First-principles data

- Zr31RuO64 in P-42m: HSE06 calculated band gap 3.4 eV
- TiPd12 in Im-3, (111) surface: r²SCAN surface energy 1.6 J/m2
- Cs3ReO5 in P3121, No. 152: HSE06 calculated band gap 4.3 eV
- Cd2Ti4N3 in P63mc, No. 186: r²SCAN energy of formation -1.4 eV/atom
- LiPa3O8 in P-6, No. 174: r²SCAN volume 15 Å³/atom
- Sr2CaONF in Imm2, No. 44: HSE06 calculated band gap 2.6 eV
- AgScBr4 in Cmmm, (100) surface: r²SCAN ionization energy 6.3 eV
- La2O2Te in I4/mmm: HSE06 calculated least direct gap 3.06 eV
- Li5Ag3Sn4O12 in C2/m, No. 12: r²SCAN+rVV10 net moment 0.0 μB/atom
- Ti8Re2Os7Si2 in I4/mmm, No. 139: r²SCAN energy of formation -0.8 eV/atom
- Ba5Sn4O13 in P4/mmm, No. 123, (100) face: r²SCAN surface energy 1.1 J/m2
- Hf2IrZn in Fm-3m, No. 225: r²SCAN calculated band gap 0.0 eV
- K2Cu7ZnS6 in Cmm2, No. 35: r²SCAN density 4.61 g/cm³, energy above competing phases 46 meV/atom, cohesive energy 3.57 eV/atom, states at Fermi level 0.33 per eV per atom
- Rb2P3 in Fmmm, No. 69: the study of doping limits (r²SCAN+rVV10, against HSE06's band edges) p-type doping limit above the valence-band top -0.61 eV, n-type doping limit below the conduction-band bottom -0.57 eV
- Tl2Ag5O6 in P-31m, No. 162, neutral O monovacancy (VO): r²SCAN change of the net moment by a vacancy 0.00 μB
- Rb4Na2Li2SrCa7I24 in P1, No. 1: HSE06 calculated band gap 5.0 eV
- BaCdS2 in Pnma, No. 62, (102) face: r²SCAN+rVV10 surface energy 0.7 J/m2
- Au5Bi2Sb4 in P-3m1, No. 164: r²SCAN+D4 density 11.58 g/cm³, energy above competing phases 46 meV/atom, states at Fermi level 0.40 per eV per atom
- Zr3Ti4Al13 in P4/mmm: r²SCAN volume 17 Å³/atom
- scheelite-type BaWO4 in I41/a, interstitial H: r²SCAN, against HSE06's band edges defect's donor level, below the conduction-band bottom 2.19 eV, defect's acceptor level, above the valence-band top 4.13 eV, defect's deepest level, from the nearer band edge 2.19 eV, formation energy of interstitial H⁺ at the valence-band top, from H2 gas -1.94 eV
- SrCaBe4Al4N8 in P4/m, No. 83: DD-r²SCANH with spin-orbit coupling calculated band gap 4.8 eV
- TiSeS in P21/m, No. 11: r²SCAN+rVV10 density 4.22 g/cm³, energy above competing phases 1 meV/atom, cohesive energy 4.97 eV/atom, states at Fermi level 0.08 per eV per atom
- PtBr2F2 in C2/c, No. 15: HSE06 calculated band gap 2.7 eV
- Ti4TaC5 in I4/m, slab: large: RPBE adsorption energy of H by RPBE -0.15 eV
- Ni31GeO32 in Pm-3m: r²SCAN+U volume 9 Å³/atom
- MoIr2 in P21/m, No. 11: r²SCAN, from the elastic constants longitudinal sound speed of a polycrystal 5.86 km/s, shear sound speed of a polycrystal 3.35 km/s, Debye temperature from the elastic constants 454 K
- Sr2Ag2SeSF2 in P4mm, No. 99: a fit to the RPA's screening (on r²SCAN's bands) inverse range of the screening 1.33 Å⁻¹
- Hf12C8Sb9 in R-3m, No. 166: r²SCAN net moment 0.0 μB/atom
- Al3SbTe6 in P-31c, No. 163: r²SCAN+rVV10 density 3.83 g/cm³, energy above competing phases 41 meV/atom, cohesive energy 3.29 eV/atom
- In4GeTe4 in Pa-3, No. 205: HSE06 calculated band gap 1.1 eV
- YZrAs2 in Fd-3m, No. 227: r²SCAN shear modulus 65 GPa, Young's modulus 161 GPa
- In3Ga2Al4As9 in Imm2: r²SCAN density 4.76 g/cm³, energy above competing phases 10 meV/atom, cohesive energy 3.44 eV/atom